Calculated properties

We ran r²SCAN+rVV10 on the reaction Mo(C6H6)2 → Mo(C6H6)* + C6H6 on OH-terminated amorphous SiO2 (4.1 OH nm⁻²) (surface cell area 1.45 nm²) (remark: this method missed its lab check on barriers; a lower path may exist; a structure isn't fully relaxed; one patch of a glass that a learned potential made; the products lie above the transition state; the slab has a lower form) and found that its transition-state energy (relative to the separated reactants) is 0.62 eV.